First-principles data

[r2SCAN] Σ11 (110) twist grain boundary in bcc W (remark: not checked against measurements): work of separation = 5.60 J/m²
[RPBE] fcc rhodium (111) junction containing 7.1 sulfur atoms per square nanometre at the interface, listed from the bottom up, close-packed rows parallel, the two leads twinned (remark: the same calculation in r2SCAN missed its lab check; an idealized interface; the parted faces rebuild): work of separation (at the weakest cut) = 1.70 J/m²